HfSeH2 (R3m) / GGA-PBEsol / elastic modulus C33 257.9 GPa / elastic modulus C44 57.13 GPa / ν (Hill average) 0.227 / polycrystalline P-wave velocity 4.839 km s⁻¹ / transverse wave speed c_T in a polycrystalline solid 2.875 km s⁻¹ / Debye temperature from elastic wave velocities 418.6 K
ZrGaNi6 (P4/mmm) / GGA-PBEsol / elastic modulus C33 269.6 GPa / elastic modulus C44 116.7 GPa / ν (Hill average) 0.325 / polycrystalline P-wave velocity 5.790 km s⁻¹ / transverse wave speed c_T in a polycrystalline solid 2.948 km s⁻¹ / Debye temperature from elastic wave velocities 432.0 K
CsYS2 (P63/mmc) / r²SCAN / elastic modulus C33 88.93 GPa / elastic modulus C44 24.26 GPa / ν (Hill average) 0.250 / polycrystalline P-wave velocity 4.450 km s⁻¹ / transverse wave speed c_T in a polycrystalline solid 2.569 km s⁻¹ / Debye temperature from elastic wave velocities 276.0 K
Mg4SSe2Te (I-42m) / AM05 / elastic modulus C33 56.38 GPa / elastic modulus C44 22.07 GPa / ν (Hill average) 0.347 / polycrystalline P-wave velocity 4.570 km s⁻¹ / transverse wave speed c_T in a polycrystalline solid 2.214 km s⁻¹ / Debye temperature from elastic wave velocities 245.2 K
Rb2K2ZnBi2 (R-3m), using the Cs2K2ZnBi2 cell parameters / GGA-PBEsol / elastic modulus C33 27.28 GPa / elastic modulus C44 2.10 GPa / ν (Hill average) 0.296 / polycrystalline P-wave velocity 2.071 km s⁻¹ / transverse wave speed c_T in a polycrystalline solid 1.115 km s⁻¹ / Debye temperature from elastic wave velocities 102.4 K
β-cristobalite-type germania (I-42d) / HSE / elastic modulus C33 56.87 GPa / elastic modulus C44 20.26 GPa / ν (Hill average) 0.213 / polycrystalline P-wave velocity 4.004 km s⁻¹ / transverse wave speed c_T in a polycrystalline solid 2.419 km s⁻¹ / Debye temperature from elastic wave velocities 312.4 K; vs experiment: GeO2 (amorphous): Poisson's ratio = 0.192, Debye temperature = 309 K (low-temperature limit); GeO2 (rutile, P42/mnm): longitudinal speed of sound = 8.56 km/s (293 K, Hill average of single-crystal elastic constants, ultrasonic pulse), transverse speed of sound = 4.9 km/s (298 K)
SrNiO3 (P63mc) / GGA-PBEsol / elastic modulus C33 206.8 GPa / elastic modulus C44 2.79 GPa / ν (Hill average) 0.368
CaTiSeO6 (P312) / GGA-PBEsol / elastic modulus C33 126.4 GPa / elastic modulus C44 45.00 GPa / ν (Hill average) 0.299 / polycrystalline P-wave velocity 6.753 km s⁻¹ / transverse wave speed c_T in a polycrystalline solid 3.616 km s⁻¹ / Debye temperature from elastic wave velocities 525.1 K